O vacancy near the amorphous HfO₂/amorphous InGaZnO₄ interface, depth 4.0 Å from interface 1 into amorphous InGaZnO₄, site bonded to 3 Ga, E_F at VBM(a-InGaZnO₄), relative to gas-phase O₂ molecules by r²SCAN (remark: one site in one model; not converged with the cell's size; not checked against measurements) => formation energy (charge +1) 2.79 eV, formation energy (charge 0) 4.19 eV
cyclo[CH(Si)CHCHCHCH] adsorbed on Ru/Si-terminated CsCl-type RuSi(110) by rev-vdW-DF2 (remark: this method missed its lab check; some starts fell apart, so it may be short-lived) => formation energy (against SiH4(g), CH4(g) and H2(g)) 4.67 eV
F on O's site in amorphous InGaZnO4 (cooled at 270 K/ps), at an O site originally bonded to Ga at 1.88 Å, In at 2.18 Å, Ga at 2.22 Å, In at 2.30 Å, Fermi level at the conduction band minimum, against ½F2 and ½O2 by HISS (remark: a learned potential made the glass; not checked against measurements; one site in one model; may include the glass's own relaxation) => formation energy (charge +1) -0.17 eV
interstitial F in amorphous Ga2O3, at a site where it rests at charge -1 as a fluoride ion, with F bonded to Ga at 1.92 Å, Ga at 1.92 Å, Fermi level at the conduction band minimum, against ½F2 by HSE06 (remark: a learned potential made the glass; not checked against measurements; one site in one model) => formation energy (charge -1) -3.62 eV
N on O's site in amorphous In-Ga-Zn oxide (In:Ga:Zn = 4:1:1), at an O site originally bonded to Zn at 2.02 Å, In at 2.16 Å, In at 2.16 Å, In at 2.39 Å, Fermi level at the conduction band minimum, against ½N2 and ½O2 by HSE06 (remark: a learned potential made the glass; not checked against measurements, and a related check on crystals missed; a single hole may be bound too weakly; one site in one model) => formation energy (charge 0) 4.72 eV
N dopant at the O site of amorphous Ga-Zn-O with cation ratio Ga:Zn = 5:1, for E_F at the conduction band minimum and ½N₂ and ½O₂ reservoirs, at the oxygen site formerly bound to gallium at 1.81 and 1.84 Å and zinc at 2.08 Å by DD-PBE0 (remark: a learned potential made the glass; not checked against measurements, and a related check on crystals missed; a single hole may be bound too weakly; one site in one model) => formation energy (charge 0) 4.72 eV
SiHCl₂* on Co/Si-terminated CoSi(100) by rev-vdW-DF2 (remark: this method missed its lab check) => formation energy (against HCl(g), SiH4(g) and H2(g)) -3.11 eV
CH₃N(CH₃)CH₂CN(CH₃)CH₃ adsorbed on the Ni (111) facet by r2SCAN+rVV10//rev-vdW-DF2 (remark: the same calculation in rev-vdW-DF2 missed its lab check) => formation energy (against CH4(g), NH3(g) and H2(g)) 5.27 eV
CH₃CH adsorbed on the Ru (101̄5) facet by optB88-vdW//rev-vdW-DF2 (remark: the same calculation in rev-vdW-DF2 missed its lab check) => formation energy (against CH4(g) and H2(g)) 0.89 eV
an O vacancy near the interface of nitrided SiO2 on the polar faces of 4H-SiC, 5.4 Å into the amorphous SiO2 from interface 2, the C face, (000-1), of 4H-SiC against nitrided SiO2, at a site bonded to 2 Si, Fermi level at the VBM of 4H-SiC, against O2 molecules by HSE06 (remark: one site in one model; not checked against measurements) => formation energy (charge 0) 5.81 eV
near-interface O vacancy in SiO₂/Si₃N₄, interface 2, depth 1.4 Å into a-SiO₂, first shell of 2 Si, Fermi energy at the a-Si₃N₄ VBM, molecular O₂ as reference by HSE06 (remark: one site in one model; the defect moves or rebonds away from this site; not checked against measurements) => formation energy (charge 0) 5.65 eV
Cl on O's site in amorphous In-Ga-Zn oxide (In:Ga:Zn = 2:1:1), at an O site originally bonded to In at 2.10 Å, In at 2.17 Å, In at 2.19 Å, In at 2.38 Å, Fermi level at the conduction band minimum, against ½Cl2 and ½O2 by HISS (remark: a learned potential made the glass; not checked against measurements; one site in one model) => formation energy (charge +1) 2.34 eV, formation energy (charge -1) 2.02 eV
BHF adsorbed on the Rh (211) facet by optB88-vdW//rev-vdW-DF2 (remark: the same calculation in rev-vdW-DF2 missed its lab check; some starts fell apart, so it may be short-lived) => formation energy (against BH3(g), HF(g) and H2(g)) -2.44 eV
Cu(cyclo[CH2CH2CHCHCH2CHCHCH])(hfac) adsorbed on Cu(111), hfac: hexafluoroacetylacetonate by optB88-vdW//rev-vdW-DF2 (remark: the same calculation in rev-vdW-DF2 missed its lab check; some starts fell apart, so it may be short-lived) => formation energy (against Cu(s), CH4(g), H2O(g), HF(g) and H2(g)) 16.88 eV
O* on Si-terminated C54-TiSi₂(111) (Si precoverage 13.2 nm⁻²), in-plane cell area 1.36 nm² by RPBE//rev-vdW-DF2 (remark: the same calculation in rev-vdW-DF2 missed its lab check on clean surfaces; the search may have missed a lower arrangement of the layer) => formation energy (against H2O(g) and H2(g)) -0.49 eV, change in adsorption energy from the clean surface (positive if weaker) 0.25 eV
F_i in a-In-Ga-Zn-O (In:Ga:Zn = 2:1:2), fluoride site at q = -1, bond lengths F–In 2.12 and 2.48 Å, F–Zn 2.39 Å, E_F at the CBM, referenced to ½F₂ by HSE06 (relaxed in HSE06) (remark: a learned potential made the glass; not checked against measurements; one site in one model) => formation energy (charge -1) -3.32 eV